DFT results

| Crystal | Symmetry | Method | Result |
|---|---|---|---|
| rhombohedral Pb₃SnMgTe₅ | R3m | DFT (LDA) | conduction-band effective mass 0.14 m_0 |
| rhombohedral potassium hexafluorophosphate | R3̄ | HISS | computed E_g^dir 11.43 eV; hole conductivity effective mass (directional harmonic mean) 6.179 m_0 |